First-principles data

Q: What does r²SCAN give for ordered In0.5Ga0.5BN2 [Amm2] (uniaxial [010] strain of +2.4%)?
A: The a-axis length is 2.869 Å, the unit cell dimension b is 5.950 Å, the c-axis length is 8.809 Å, the mass density is 5.789 g/cm^3, the mean NN distance is 1.734 Å and the shortest bond length from B to its first coordination sphere is 1.583 Å.